{"compound": "clean Ru(0001)", "system": "reaction [C4H9N]H* + Ru(EtCp)2 → [C4H9N]Ru(EtCp)* + EtCpH (Ru(EtCp)2 = bis(ethylcyclopentadienyl)ruthenium) at a full inhibitor layer of butylamine (bound by BuNH2 → C4H10N* + ½ H2; 2.5 per nm²), 1.57 nm² cell", "method": "r2SCAN+rVV10", "remark": "an unconfirmed saddle", "Bader partial charge on the reacting N atom in the transition-state structure [e]": -1.06, "Bader partial charge on the reacting H atom in the transition-state structure [e]": 0.27, "Bader partial charge on the reacting Ru atom in the transition-state structure [e]": 0.81, "Bader partial charge on the reacting C atom in the transition-state structure [e]": -0.13}
{"compound": "a-Si3N4 with 4.3 NH2/nm² and 4.3 NH/nm²", "system": "reaction C4H11O3Si* + H* → C4H10 + H2O3Si* at a full inhibitor layer of butyltrihydroxysilane (bound by Si(nBu)(OH)3 + NH2* → SiC4H11O3* + NH3; 3.4 per nm²), 1.16 nm² cell", "method": "r2SCAN+rVV10", "remark": "one patch of a glass that a learned potential made; the slab has a lower form", "Bader partial charge on the reacting N atom in the transition-state structure [e]": -1.85, "Bader partial charge on the reacting H atom in the transition-state structure [e]": 0.40, "Bader partial charge on the reacting Si atom in the transition-state structure [e]": 3.24, "Bader partial charge on the reacting C atom in the transition-state structure [e]": -0.52}
{"compound": "H-passivated AlN(0001) (2×2) surface with N adatoms", "system": "reaction SiH4(g) + H* → SiH3* + H2(g) (exchange with a surface group; the molecule's H atom bonds to the surface group's H atom, and the rest of the molecule stays on the surface) at a surface N adatom, 1.00 nm² cell", "method": "r2SCAN+rVV10", "q_Bader of the reacting N atom at the TS [e]": -2.26, "q_Bader of the reacting Si atom at the TS [e]": 2.75}